First-principles data

Compound  Space group  System  Functional  Remark  Defect formation energy [eV]
In$_{6}$AlAs$_{5}$Sb$_{2}$  #1  neutral interstitial copper atom, 28-atom supercell, referenced to the pure elements  DFT-HSE06  doubtful: it includes the strain energy of another functional's geometry  1.62
Sr2Mg6Zn3  P31m  neutral Sr vacancy, 33-atom cell, from the pure elements  DFT-r2SCAN  -  2.70
Ti$_{7}$Nb$_{3}$Ga$_{3}$Sb$_{3}$  #189  neutral titanium vacancy (8-fold site), 32-atom supercell, referenced to the pure elements  DFT-r2SCAN  -  1.75
Sc$_{2}$MnPt$_{9}$  #123  neutral manganese antisite on the scandium site, 24-atom supercell, referenced to the pure elements  DFT-r2SCAN  doubtful: it includes the strain energy of another functional's geometry  2.38
AlSeO$_{4}$F  #2  neutral fluorine self-interstitial, 28-atom supercell, referenced to the pure elements  DFT-HSE06  -  1.43
ScTiPd2  P4/mmm  neutral Sc vacancy, 32-atom cell, from the pure elements  r2SCAN+rVV10+SOC  doubtful: it includes the strain energy of another functional's geometry  1.74
Ag$_{2}$GeTe$_{3}$  #8  neutral tellurium antisite on the germanium site, 30-atom supercell, referenced to the pure elements  DFT-r2SCAN  doubtful: it includes the strain energy of another functional's geometry  0.94
In2Ga3N5  I-4m2  neutral Cu interstitial, 50-atom cell, from the pure elements  DFT-PBEsol  -  3.42
In$_{4}$Ga$_{4}$SSe$_{7}$  #1  neutral sulfur antisite on the selenium site (site 1 of 7), 32-atom supercell, referenced to the pure elements  r2SCAN+D3(BJ)  -  -0.14
GeSi$_{4}$C$_{2}$  #8  neutral silicon vacancy (site 7 of 8), 42-atom supercell, referenced to the pure elements  DFT-PBEsol  -  1.41
CaAg2AlS4  I-42m  neutral Al vacancy, 32-atom cell, from the pure elements  DFT (LDA)  doubtful: it includes the strain energy of another functional's geometry  5.55
CeNiSb$_{2}$  #129  neutral cerium vacancy, 32-atom supercell, referenced to the pure elements  DFT-PBEsol  -  3.80